Calculated properties

compound	space group	case	functional	ionization potential (IP) [eV]
ScVPt2Sn2	Pmn21	(001) surface, ending in Pt over ScVSn2, from the bulk band edges	r2SCAN	4.23
ordered Mg0.5Cd0.5SnP2	I-4	(101) surface plane, a half layer of P termination above Mg, from the bulk band edges	HSE06	5.08
VFe4AlSi2	R-3m	(11-20) surface plane, VFe4AlSi2 termination above VFe4AlSi2, from the bulk band edges	HSE06	4.80
hexagonal BaH2	-	(10-10) surface plane, a half layer of H termination above BaH, from the bulk band edges	r2SCAN	4.06